Within rev-vdW-DF2, Pt₂SeS₃ [P3̄m1, no. 164] is found to have an average volume per atom of 19 Å^3/atom. Bi₃Hf₂Sb₃ [Cm, no. 8] was studied in PET-OMat-S (machine-learned potential), where its average volume per atom equals 27 Å^3/atom. Within rVV10, Mo₃W₂S₄Se₆ [Cm, no. 8] is found to have an average volume per atom of 20 Å^3/atom. Mo₂S₃Se [P1, no. 1] was studied in rev-vdW-DF2, where its average volume per atom equals 19 Å^3/atom. Within r²SCAN, ZrHf₂Sc₈ [P1̄, no. 2] is found to have an average volume per atom of 24 Å^3/atom. Nb₄SbSe₈ [F4̄3m, no. 216] was studied in r2SCAN+D3(BJ), where its average volume per atom equals 23 Å^3/atom. Al₃PAs₂ [C2, no. 5] was studied in MACE-MPA-0 (machine-learned potential), where its average volume per atom equals 22 Å^3/atom. InYSe₂ [R3m, no. 160] was studied in HSE06, where its average volume per atom equals 29 Å^3/atom.